According to a collision-limit estimate on ωB97M(2)//PBE0-D3(BJ), the gas-phase reaction [Ga(SMe)3]2 → 2 Ga(SMe)3 (remark: not checked against measurements) has an upper limit of log10 k∞ (k∞ in s⁻¹) at 200 °C of 6.6, an upper limit of log10 k∞ (k∞ in s⁻¹) at 300 °C of 8.7 and an upper limit of log10 k∞ (k∞ in s⁻¹) at 400 °C of 10.2.